Calculations on orthorhombic V₄MoCr₃ in Pmmm with r²SCAN yield a ΔE_f of 0.01 eV/atom. Calculations on orthorhombic VPd₅Cu₂ in Pbam with r²SCAN yield a ΔE_f of -0.17 eV/atom. Calculations on K6Fe2O5 in Cm with r2SCAN+U yield a ΔE_f of -1.49 eV/atom. With r²SCAN, we obtain for orthorhombic Mg₅Rh₂ in Ibam a ΔE_f of -0.33 eV/atom. With r2SCAN+U, we obtain for monoclinic La₂CoCrO₆ in P2₁/c a ΔE_f of -2.87 eV/atom. With r²SCAN, we obtain for rhombohedral Mg₃Ir₂In₂ in R3̄m a ΔE_f of -0.37 eV/atom. With r²SCAN, we obtain for monoclinic Zr₅O₂ in C2/c a ΔE_f of -1.71 eV/atom. Calculations on C32H22F10N2O6 in P-1 with r2SCAN+rVV10 yield a ΔE_f of -0.48 eV/atom. Calculations on cubic LiGd₂Ru in Fm3̄m with r²SCAN yield a ΔE_f of -0.19 eV/atom. Calculations on monoclinic Rb₃NaNp₂Se₆ in C2/m with r2SCAN+rVV10 yield a ΔE_f of -1.61 eV/atom. Calculations on AgCuMnCl6 in C2/c with r2SCAN+U yield a ΔE_f of -0.94 eV/atom. With r2SCAN+rVV10, we obtain for triclinic C₁₆H₁₂FIO₂S in P1̄ a ΔE_f of -0.13 eV/atom. Calculations on monoclinic Pd₈Ga₂B in C2/m with r²SCAN yield a ΔE_f of -0.38 eV/atom. With r²SCAN, we obtain for Cu4Au3Ga2 in C2/m a ΔE_f of -0.06 eV/atom. With r2SCAN+rVV10, we obtain for AgTeSe3 in C2/m a ΔE_f of 0.02 eV/atom. Calculations on monoclinic Mg₈Cu₂Au in C2/m with r²SCAN yield a ΔE_f of -0.15 eV/atom.